Calculated properties

Task: estimate the PET-OMat-S (machine-learned potential) result for Mn2FeNi9 (space group P-3m1).
Answer: cell volume per atom 11.2 Å3/atom

Task: estimate the HSE06 hybrid DFT result for Cs₂Rb₂AgAuP₂ (space group C2) (+2.4% shear strain between [010] and [100]).
Answer: nearest-neighbor distance averaged over all atoms 3.001 angstrom, shortest P–neighbor distance in the first coordination shell 2.405 angstrom and longest P–neighbour distance in the first coordination sphere 2.452 angstrom

Q: What does DFT-LDA give for PtSn₄S₁₀ (space group P3̄m1)?
A: The reciprocal of the direction-averaged inverse hole effective mass is 1.998 m_0.

Task: estimate the HSE06+D3 result for C₂H₆Cd (space group P2₁/c) (+4.5% shear strain between [010] and [100]) (remark: doubtful).
Answer: reciprocal of the direction-averaged inverse hole effective mass 1.328 m_0